First-principles data

According to DFT-HSE06, Ba2Ni2Pd2Sb3 (I-4m2, no. 119) has a formation energy of -0.68 eV/atom.
According to MACE-MPA-0 (machine-learned potential), Sr4Cd5La (P4/mmm, no. 123) has a formation energy of -0.33 eV/atom.
At the r2SCAN+rVV10 level, NiO2 (Fm-3m, no. 225) (remark: doubtful) shows a formation energy of -0.34 eV/atom.
According to PET-OMat-S (machine-learned potential), PbHgSeTe (P2/m, no. 10) has a formation energy of -0.22 eV/atom.
According to DFT-r2SCAN, SrGaTaO5 (C2/c, no. 15) has a formation energy of -2.97 eV/atom.
According to r2SCAN+rVV10, Sc5RuPd4 (P4/mmm, no. 123) has a formation energy of -0.89 eV/atom.
According to DFT (LDA), InAl2PSb2 (Cm, no. 8) has a formation energy of -0.22 eV/atom.
According to r2SCAN+SOC, Sr4In2Zn6Sn3Ge5 (Fmm2, no. 42) (remark: doubtful: it includes the strain energy of another functional's geometry) has a formation energy of -0.37 eV/atom.
According to DFT-PBEsol, Ag8Zr (I4/mmm, no. 139) has a formation energy of 0.04 eV/atom.
According to DFT-PBEsol, Sr4N2HCl (R-3m, no. 166) has a formation energy of -1.12 eV/atom.
According to DFT-HSE06, Y3Te2Se2 (C2/m, no. 12) has a formation energy of -1.91 eV/atom.
At the optB88-vdW level, InMnI3 (C2/m, no. 12) (remark: doubtful: it includes the strain energy of another functional's geometry) shows a formation energy of -0.83 eV/atom.
At the DFT-r2SCAN level, Rh5Ni3 (I-4m2, no. 119) (remark: doubtful) shows a formation energy of 0.03 eV/atom.
At the LAK level, In2Al2P3Sb (Cm) (remark: doubtful: it includes the strain energy of another functional's geometry) shows a formation energy of -0.45 eV/atom.
According to SCAN, K2O (R-3m) (remark: doubtful: it includes the strain energy of another functional's geometry) has a formation energy of -1.15 eV/atom. In experiments on K2O (cubic, Fm-3m), the formation enthalpy is -363 kJ/mol.
At the rVV10 level, C4H5N3Se (P-1, no. 2) shows a formation energy of 0.00 eV/atom.
According to DFT (LDA), Sn3Ge3SeS3Te2 (P1, no. 1) (P1 ordered phase, 50% dissimilar pairs) (remark: doubtful: it includes the strain energy of another functional's geometry) has a formation energy of -0.32 eV/atom.
According to GAM, MnFe5PtPd (Amm2) (remark: doubtful: it relaxed to a cell whose proportions differ from the given one's by over 8%) has a formation energy of -0.08 eV/atom.
According to rev-vdW-DF2, Sc4Bi2SeS (I-4m2, no. 119) (remark: doubtful: it includes the strain energy of another functional's geometry) has a formation energy of -1.18 eV/atom.
According to DFT (LDA), KAsTe3 (Immm, no. 71) has a formation energy of -0.20 eV/atom.
According to DFT-HSE06, HfSn2SiO8 (Pmmm, no. 47) has a formation energy of -2.32 eV/atom.
At the MS-PBEl level, C4H9Cl2F3O3PSeSb (P21/c) (remark: doubtful: it includes the strain energy of another functional's geometry) shows a formation energy of -0.55 eV/atom.
According to MACE-MPA-0 (machine-learned potential), Fe2Ni9Si (P4/mmm, no. 123) has a formation energy of -0.20 eV/atom.
At the DFT-r2SCAN level, URh2Ga2 (Fmmm, no. 69) shows a formation energy of -0.68 eV/atom.